{"compound": "Ca3Ir4Si4", "space_group": "Immm", "method": "r2SCAN meta-GGA", "free-carrier plasma energy without interband screening [eV]": 3.68, "lowest of the three principal unscreened plasma energies [eV]": 2.37, "lowest volume plasmon energy E_p [eV]": 17.93, "solar-weighted absorptance of an optically thick sample [%]": 43, "T_lum (film thickness 10 nm) [%]": 27, "hyperbolic bandwidth [eV]": 0.13}
{"compound": "Ta₂NbSe₆", "space_group": "C2/m", "method": "r2SCAN+rVV10", "free-carrier plasma energy without interband screening [eV]": 2.62, "lowest of the three principal unscreened plasma energies [eV]": 1.12, "lowest volume plasmon energy E_p [eV]": 20.53, "solar-weighted absorptance of an optically thick sample [%]": 59, "T_lum (film thickness 10 nm) [%]": 50, "hyperbolic bandwidth [eV]": 0.10}
{"compound": "Sc₂Zn₁₅Al₂", "space_group": "R3̄m", "method": "r2SCAN meta-GGA", "free-carrier plasma energy without interband screening [eV]": 4.15, "lowest of the three principal unscreened plasma energies [eV]": 3.89, "lowest volume plasmon energy E_p [eV]": 12.99, "solar-weighted absorptance of an optically thick sample [%]": 36, "T_lum (film thickness 10 nm) [%]": 12, "hyperbolic bandwidth [eV]": 0.00}
{"compound": "Co₄PdSe₈", "space_group": "F4̄3m", "method": "r2SCAN meta-GGA", "free-carrier plasma energy without interband screening [eV]": 2.28, "lowest volume plasmon energy E_p [eV]": 20.59, "solar-weighted absorptance of an optically thick sample [%]": 52, "T_lum (film thickness 10 nm) [%]": 29, "average interband ε₂ between 800 and 2500 nm": 24}